First-principles data

| Compound | System | Theory | Remark | Log10 of the reaction probability per collision from the gas (300 °C, if the layer doesn't block it) |
|---|---|---|---|---|
| the reaction CH3OH* → CH2OH* + H* on Ru(10-15) precovered with 1.8 acac per nm² | 1.69 nm² cell, acac: acetylacetonate | harmonic transition-state theory on RPBE//rev-vdW-DF2 | any barrier to entering the layer is left out | -8.0 |